Compound  Symmetry  Functional  Remark  Energy of mixing from ZrNbO4 and HfNbO4 in the P-4m2 structure [meV/atom]
ordered Hf₀.₅Zr₀.₅NbO₄  I4̄2m  DFT (r2SCAN)  doubtful: it includes the strain energy of another functional's geometry  -0.059